Computed values

tetragonal Zr3Cu4Si6(001) slab [I4/mmm, #139], a half-occupied layer of Si termination above Zr | r2SCAN | workfunction 4.68 eV
monoclinic Sr2Zr3O8 [C2/m, #12], Nb incorporated on the Zr sublattice, 4h site at (0, 0.26, 0.5) | r2SCAN with HSE06 band edges (remark: further charges may be stable) | free-to-bound emission linewidth at 300 K (hole capture in charge state 0) 0.73 eV
monoclinic CoAs2(100) slab, As termination above Co | r2SCAN | tensile surface stress τ averaged over in-plane directions 0.7 N/m
o-HfO2 [Pca2_1, #29], Mg incorporated on the Hf sublattice adjacent to Ti incorporated on the Hf sublattice | r2SCAN (remark: the host may rearrange around Mg_Hf–Ti_Hf(+1); a lower state of Mg_Hf–Ti_Hf(+1) may be missing; the host may rearrange around Mg_Hf(+1)) | E_bind (Mg_Hf^{•} + Ti_Hf^{×} -> (Mg_Hf–Ti_Hf)^{•}, > 0 is attractive) 0.86 eV
Ca3Al3NbSi2O14 [P321], W on Nb's site | HSE06 | (1+/0) thermodynamic transition level above the valence band edge 3.89 eV | (1+/0) thermodynamic transition level below the conduction band edge 1.70 eV | (0/1-) thermodynamic transition level above the valence band edge 4.84 eV | (0/1-) thermodynamic transition level below the conduction band edge 0.75 eV
wurtzite GaN, Si diffusing interstitially, q = +2 | HSE06 (remark: In r2SCAN a form with the displaced host atom further from the guest, or the host further rearranged, lies up to 0.3 eV below the lowest compact form) | barrier to migration along the (0 0 1) plane 1.25 eV
SrC2-II(111) slab, C termination above Sr | r2SCAN | position of filled surface states above the valence band edge 0.19 eV | tensile surface stress τ averaged over in-plane directions 0.3 N/m
trigonal ordered Mg0.5Hg0.5Se [P3m1, #156], small hole polaron | r2SCAN+rVV10 (remark: no self-trapped carrier was found) | polaron self-trapping energy 0.00 eV
monoclinic Ga2O3, interstitial Na | HSE06 | (1+/0) thermodynamic transition level above the valence band edge 4.18 eV | (1+/0) thermodynamic transition level below the conduction band edge 0.03 eV
monoclinic NiP4O11(100) slab [P2_1/c, #14], O termination above P | r2SCAN+U | position of filled surface states above the valence band edge 0.19 eV | unoccupied surface-state position below the conduction band edge 0.82 eV | tensile surface stress τ averaged over in-plane directions 0.5 N/m
Ti2Al0.75In0.25C [P63/mmc], random alloy | r2SCAN | heat of mixing 3.4 meV/atom | regular solution parameter Ω 0.073 eV per shared site | density 4.60 g/cm³ | volume in excess of the Vegard's law prediction 0.0 %
alpha-Al2O3 [R-3c], N on O's site next to interstitial Cu | PBE0 | (3+/2+) thermodynamic transition level above the valence band edge 1.01 eV | (2+/1+) thermodynamic transition level above the valence band edge 1.98 eV | (1+/0) thermodynamic transition level above the valence band edge 4.19 eV
B-V2O5, O vacancy hopping, ion charge: -2, path: the easiest that leads in all three directions | r2SCAN on a learned potential's paths | 3D migration barrier 1.05 eV
Pd(AsF6)2 [P-1], (01-1) surface, ending in F over F and F, from the bulk band edges | r2SCAN+rVV10 | ionisation energy 10.09 eV
tetragonal BaLa2FeS5(112) slab [I4/mcm, #140], a half-occupied layer of Fe2S2 termination above S | r2SCAN | displacement of surface sulfur atoms away from the middle of the slab -0.21 Å | displacement of surface iron atoms away from the middle of the slab -0.43 Å
Gd2Cu2In [P4/mbm], (110) surface, ending in Cu over Gd2Cu2 | r2SCAN | workfunction 4.06 eV
tetragonal ZrMnRh2(111) slab [P4/mmm, #123], ZrMnRh2 termination above ZrMnRh2 | r2SCAN | workfunction 4.46 eV
cubic ordered Mg0.25Zn0.75S [P-43m, #215], Li incorporated on the Mg sublattice | r2SCAN with HSE06 band edges | emission FWHM at 300 K for electron capture in charge state 0 0.42 eV
tetragonal KNaLaNbO5 [P4/nmm, #129], K monovacancy, optimal growth conditions for forming the defect | r2SCAN with HSE06 band edges (remark: further charges may be stable) | formation energy with the Fermi level at midgap 0.08 eV
monoclinic Cu3Ga2(SeO3)6(001) slab [P2_1/c, #14], O (out of SeO) termination above a half-occupied layer of O, Se (out of SeO) and 2 O | r2SCAN | site-projected magnetic moment of the outermost Cu atoms 0.64 μB
AuAsO4 [C2/c], self-trapped electron | r2SCAN | polaron self-trapping energy 0.61 eV | level depth from the CBM (E_CBM − E) 1.40 eV | structural distortion energy ΔE_dist 0.79 eV | hopping energy barrier E_hop 0.26 eV
YCuS2 [Pnma], interstitial Y, in the growth that favours it most | r2SCAN with HSE06 band edges | formation energy with the Fermi level at midgap 3.34 eV
rhombohedral YBiO3 [R3c, #161], N incorporated on the O sublattice | r2SCAN with HSE06 band edges (remark: further charges may be stable) | emission FWHM at 300 K for electron capture in charge state 0 0.59 eV
Sc0.969Al0.031N [Fm-3m, #225], random solid solution | r2SCAN | heat of mixing 15.0 meV/atom | regular solution parameter Ω 1.006 eV per shared site | density 4.30 g/cm³ | volume in excess of the Vegard's law prediction 0.2 %
orthorhombic Mo2C [Pbcn, #60], dilute Ti incorporated on the Mo sublattice | r2SCAN | ΔH_sol at saturation 0.26 eV | volume change of the host lattice 0.0 Å³ per solute atom
cubic Zr3Zn(211) slab [Pm-3n, #223], Zr termination above ZrZn | r2SCAN | tensile surface stress τ averaged over in-plane directions 1.8 N/m
tetragonal SiS2(112) slab, a half-occupied layer of S termination above Si, from the bulk band edges | HSE06 | E_vac − E_CBM 3.13 eV
tetragonal ordered GaSb0.5As0.5 [I-42d, #122], Cr incorporated on the Ga sublattice, optimal growth conditions for forming the defect | r2SCAN+rVV10 with HSE06 band edges | formation energy with the Fermi level at midgap 1.30 eV
bixbyite In2O3 [Ia-3, #206], Mg incorporated on the In sublattice adjacent to Sn incorporated on the In sublattice | HSE06 (remark: the host may rearrange around Mg_In(+1)) | E_bind (Fermi level at the host's own trapped hole's level, > 0 is attractive) -0.08 eV
zinc-blende AlP [F-43m], interstitial P | r2SCAN with HSE06 band edges | (3+/1+) thermodynamic transition level above the valence band edge 0.10 eV | (3+/1+) thermodynamic transition level below the conduction band edge 2.19 eV | (1+/0) thermodynamic transition level above the valence band edge 1.31 eV | (1+/0) thermodynamic transition level below the conduction band edge 0.98 eV | (0/1-) thermodynamic transition level above the valence band edge 1.45 eV | (0/1-) thermodynamic transition level below the conduction band edge 0.84 eV
β-Si3N4, Ge incorporated on the Si sublattice adjacent to a Si-on-N antisite defect | HSE06 (remark: some electrons of Ge_Si–Si_N(-3) may be the host's own; Ge_Si–Si_N can rearrange into a lower defect) | (1-/3-) thermodynamic transition level above the valence band edge 5.44 eV | (1-/3-) thermodynamic transition level below the conduction band edge 0.34 eV
monoclinic Na3AlS3(10-2) slab [P2_1/c, #14], Na termination above Na, from the bulk band edges | r2SCAN | E_vac − E_CBM 0.91 eV